Simulation summary

compound & space group & system & experiment & functional & remark & result \\
\hline
RuAl(110) (clean surface) & - & C atom (bonded to H and 2 C, and to Ru of the surface; one of 2 alike) of intact adsorbed CoCp2, coverage = 1.00/nm2 & - & r2SCAN+rVV10 & partly dissociated, with a bond stretched by over 18%; at best metastable, as a reacted form is lower & length of the C–H bond 1.09 Å; minimum bond distance r$_{min}$(C–C) 1.46 Å; C-C bond length (max) 1.47 Å; adsorbate–surface C–Ru bond length 2.16 Å; height relative to the topmost heavy atom of the surface before adsorption 2.3 Å \\
ZrO$_{2}$ & No. 29 & boron interstitial (B$_{i}$) & - & HSE06 & - & nearest-neighbour distance d$_{NN}$ of B (neighbour: O), charge +3 1.36 Å; nearest-neighbour distance d$_{NN}$ of B (neighbour: O), charge -1 1.48 Å \\
Σ5 [001] (110)/(7-10) asymmetrical tilt grain boundary in face-centered cubic iridium & - & - & - & PBEsol & not checked against measurements & interfacial work of separation 5.04 J m⁻² \\
bixbyite Y$_{2}$O$_{3}$ & - & native oxygen interstitial (O$_{i}$), spin-1/2 center with charge +1 and roughly C1 symmetry & - & HSE06 & - & total net spin on oxygen atoms 1.01 electrons; total net spin on yttrium atoms -0.01 electrons \\
GaCl$_{3}$(ads) on bare β-phase Ga$_{2}$O$_{3}$(010) & - & molecular adsorption, coverage 0.73 nm⁻² & - & rev-vdW-DF2//r2SCAN+rVV10 & not checked against measurements; counts from the monomer, though the vapour can be largely dimers; the surface is metastable, as it has a lower form; at best metastable, as a reacted form is lower in r2SCAN+rVV10 & energy of adsorption, negative when adsorption is favorable -2.40 eV \\
the reaction ZnCl* → Zn* + Cl* on W(110) & - & - & - & rev-vdW-DF2 & this method puts whole depositions too far uphill & ΔE of reaction with adsorbates at infinite separation -0.53 eV \\
TaNi$_{3}$ & No. 59 & r2SCAN-optimized geometry with lattice parameters a < c < b & - & PBEsol & - & ballistic conductance per unit area across the (111) plane 0.553 ×10¹⁵ S/m² \\
amorphous InGaZnO_x (In/Ga/Zn molar ratio 4/2/3) & - & O atom (bonded to 2 In and 1 Ga at 1.81 to 2.08 Å), melt-quench model no. 1, without defects & - & HSE06 on r2SCAN geometries & such values missed their lab check; a learned potential made the glass & ¹⁷O quadrupole coupling constant (C_Q) 5.36 MHz \\
gaseous AlBr2Cl & - & 10 Pa diluted in 100 Pa N$_{2}$ & - & unimolecular rate theory on ωB97M-V//PBE0-D3(BJ) & this method missed its lab check on main-group rates & log10 of an upper bound on the total one-step unimolecular decomposition rate in s⁻¹ at 100 °C -42.5; log10 of an upper bound on the total one-step unimolecular decomposition rate in s⁻¹ at 200 °C -30.8; log10 of an upper bound on the total one-step unimolecular decomposition rate in s⁻¹ at 300 °C -23.3; log10 of an upper bound on the total one-step unimolecular decomposition rate in s⁻¹ at 400 °C -18.1 \\
(11-28) Ru surface & No. 194 & vicinal to (0001), no surface reconstruction & Ru (hexagonal close packed, P63/mmc): work function 4.71 eV & PBEsol & not checked against measurements & workfunction 4.59 eV \\
Si(001)-2×1, otherwise covered with H, at −3.0% in-plane strain & - & reaction Cl* + H* → HCl(g) (recombinative desorption; both atoms leave one Si atom) with both atoms from the first of two neighbouring top atoms that aren't dimerised (SiH-Cl and SiH-H), 2.22 nm² surface cell & - & RPBE//r2SCAN+rVV10 & not checked against measurements & energy change of reaction, final state = separated products 1.69 eV; E$_{rxn}$, adsorbed final state, no desorption 1.67 eV; energy of desorption of the gaseous product 0.03 eV \\
Ru(CO)$_{2}$⁻ formation by gas-phase elimination of atomic I from RuI(CO)$_{2}$⁻ & - & - & - & ωB97M-V//ωB97X-D3(BJ) & not checked against measurements; unsure, as CCSD(T) disagrees & 0 K dissociation energy 4.24 eV \\
HfO2 & Pca21 & Si on Hf's site next to interstitial H, charge -1, C1 symmetry & - & PBEsol at r2SCAN's lattice & - & silicon–hydrogen bond distance in the defect center 1.421 Å \\
zirconium adatom on nickel (111) & - & - & - & r2SCAN+rVV10 & this method missed its lab check on barriers & lowest hopping diffusion barrier 0.118 eV \\
protonolysis reaction SiH₂Cl₂(g) + (CH₃)₂NNH₂(g) → SiH₂ClNHN(CH₃)₂(g) + HCl(g) & - & - & - & ωB97M-V//ωB97X-D3(BJ) & - & enthalpy of reaction at 298 K 21.2 kJ/mol; Gibbs free energy of reaction at 100 °C and 1 bar 30.0 kJ/mol; Gibbs free energy of reaction at 200 °C and 1 bar 32.7 kJ/mol; Gibbs free energy of reaction at 300 °C and 1 bar 35.3 kJ/mol; Gibbs free energy of reaction at 400 °C and 1 bar 37.9 kJ/mol \\
Si(nPr)(OMe)3 adsorbed on amorphous Si3N4 with 4.3 NH2 and 4.3 NH per nm² & - & molecular adsorption, coverage 0.43 nm⁻² & - & HSE06-D3//r2SCAN+rVV10 & not checked against measurements; one small patch, and a learned potential made the glass; the surface is metastable, as it has a lower form & energy of adsorption, negative when adsorption is favorable -0.95 eV \\
gas-phase dissociation Ph → C6H4 (SMILES c1ccccc#1) + H & - & parent molecule: phenyl radical & - & CCSD(T)//ωB97X-D3(BJ) & not checked against measurements & energy required to break the bond at T = 0 K 3.46 eV \\
additional Cl atom in a-MoN & - & no ZPVE, mean of per-cell values & - & r2SCAN & not checked against measurements; a site's energy may be too low, if the glass itself settled; a most stable site has a host atom moved to another place, and a lower one may have been missed; the glass itself settled at a site, which makes this unsure; a learned potential made the glass & solution energy E$_{s}$ per dissolved atom at the energetically preferred site, from Cl$_{2}$ gas -0.94 eV \\
pseudomorphic Pd on bare Ta-terminated theta-TaN(0001) & - & - & - & RPBE & the same calculation in r2SCAN+rVV10 missed its lab check on wetting & E$_{b}$(1 ML) = (E$_{slab}$ + N E$_{atom}$ − E$_{ML}$/slab)/N 4.36 eV \\
clean strained-Si (001) surface (2×1, −3.0% in-plane strain) & - & reaction N (adatom) + Si (top layer) → N (top layer) + Si (adatom) (an adatom's exchange into the top layer), 2.22 nm² surface cell & - & r2SCAN+rVV10 & - & zero-point correction to the activation barrier -0.03 eV; ZPE correction to the reaction energy -0.01 eV \\
Cu & No. 225 & free-standing 0.83 nm thick (111) film, thickness of 4 atomic planes & - & RPBE on rescaled r2SCAN geometries & - & N(E$_{F}$) 0.345 states/(eV atom) \\
reaction Al(CH3CH(CH2)CH3)(EtCp)* → Al(EtCp)* + CH3CH(CH2)CH3* on Al/Ir-terminated IrAl(110) & - & - & - & RPBE//rev-vdW-DF2 & a much lower path may exist & activation energy (E$_{a}$) relative to the adsorbed reactant state 1.46 eV \\
elementary step CCCC_ad → 2 C2_ad on Si-terminated Mo$_{3}$Si(110) & - & - & - & rev-vdW-DF2 & not checked against measurements & ΔE of reaction with adsorbates at infinite separation -0.08 eV \\
a free-standing (010) film of 6 cation layers cut from polar orthorhombic (Pca21) Hf0.5Zr0.5O2 & - & polar axis c, Hf and Zr in alternate planes, at +3% biaxial strain, bare & - & HSE06 on r2SCAN+rVV10 geometries & not checked against measurements; the k-mesh can miss a band edge & ionisation energy I (mean of top and bottom faces) 8.13 eV; mean of the top- and bottom-surface EAs 3.07 eV; computed band-gap energy (counting any surface states) 5.06 eV \\
layered hexagonal AlN alloyed with Mg and Ta (16.7% and 8.33% of the cation sublattice, respectively), flat layers imposed & - & ε$_{xx}$ = ε$_{yy}$ = -1% referred to the wurtzite phase's (0001) plane, one SQS realization, Al$_{36}$Mg$_{8}$Ta$_{4}$N$_{48}$ & - & PBEsol & not checked against measurements & lattice constant a 3.157 Å; unit-cell parameter c 4.477 Å \\
ABC-type thermal ALD of Rh on Rh(111) (A = RhH(PF$_{3}$)$_{4}$, B = NH$_{3}$, C = H$_{2}$) & - & doses: 10 Pa for 2 s then 100 Pa for 10 s then 100 Pa for 10 s, with 5 s purges & - & a mean-field microkinetic model on r2SCAN+rVV10//rev-vdW-DF2 (worse than guessing on published processes) & this model missed its lab check; the slab's lower magnetic state isn't used; no growth of Rh, with solid Rh2P favoured; that may be false, as this functional puts deposition too far uphill; the precursor alone deposits more if its residues can form a compound; a gap in growth may be false, as a full layer can jam in the model & net Rh growth per cycle at 400 °C 0.00 atoms/nm² \\
the reaction MoOI2* → MoOI* + I* on Mo(321) & - & - & - & rev-vdW-DF2 & - & TS Mo···I distance (bond cleavage) 4.05 Å; abs(ν$_{imag}$) at the TS, rigid slab 24 cm^-1; net QTAIM charge on the adsorbate in the transition state -1.54 e; change in forward activation energy on including zero-point energy 0.00 eV \\
the aqueous equilibrium [Al(H2O)6]³⁺ + Cl⁻ ⇌ [AlCl(H2O)5]²⁺ + H2O & - & - & - & DLPNO-CCSD(T)/CBS//B3LYP-D4 plus ωB97M-V/SMD solvation with no outer waters & the same calculation in ωB97M-V/SMD missed its lab check; the method's mean absolute error on like measurements is 9.5 log units & log10 of the stability constant at 25 °C 8.0 \\
bare Pt(111) & - & Si atom (in C3H9Si; bonded to 3 C, and to Pt of the surface) of the adsorbed product of the step SiMe3(NMe2) → SiMe3* + NMe2*, coverage 0.94 per nm² & - & r2SCAN on r2SCAN+rVV10 geometries & the program warned about the relaxation's electronic state; the product may have lower forms & net Bader charge of the silicon atom in the ground state 2.63 e; Bader charge on core-ionised Si, counting the hole's positive charge 1.54 e; adsorbate's uptake of Bader electrons in response to core ionisation (overstates the charge transfer) 1.07 \\
Mo(PF$_{3}$)$_{5}$ on Si-terminated tetragonal MoSi$_{2}$(112) & - & - & - & rev-vdW-DF2 & - & shortest Mo-Si distance (adsorbate Mo, surface Si) 2.70 Å; length of the longest Mo-P bond within the adsorbed species 2.36 Å; length of the longest F-P bond within the adsorbed species 1.60 Å \\
2×1-reconstructed Si$_{0.5}$Ge$_{0.5}$(100) surface, one Cl per dimer atom & - & etch step (*Ge)(*GeCl)(*Si)SiCl + HCl(g) → (*Ge)(*Si)SiCl2 + *GeHCl (HCl breaking the Si-Ge dimer bond), 1.22 nm² surface cell & - & transition-state theory on ωB97M-V//r2SCAN+rVV10 & r2SCAN+rVV10 missed its lab check on barriers; one random arrangement of the alloy & lg(r/s⁻¹) per free surface site at 25 °C, starting from the gas at a pressure of 1 Torr -25.2; lg(r/s⁻¹) per free surface site at 250 °C, starting from the gas at a pressure of 1 Torr -13.1; lg(r/s⁻¹) per free surface site at 600 °C, starting from the gas at a pressure of 1 Torr -6.6; log10 of the unimolecular rate constant in s⁻¹ at 25 °C, adsorbed state to transition state -18.4 \\
amorphous InGaZnO_x (In/Ga/Zn molar ratio 1/1/4) & - & Zn atom (bonded to 4 O; to 5 O without the defect; 3.31 Å from the defect) at an O vacancy (charge +2; the missing O was bonded to 1 In, 1 Ga and 2 Zn; nearest metals Ga at 2.0 Å, Zn at 2.1 Å, Zn at 2.6 Å, In at 2.7 Å and Zn at 3.2 Å) & - & r2SCAN & such values missed their lab check; a learned potential made the glass; includes a lasting rearrangement of the glass & nuclear quadrupole coupling constant C_Q of ⁶⁷Zn 29.9 MHz; η$_{Q}$ 0.67 \\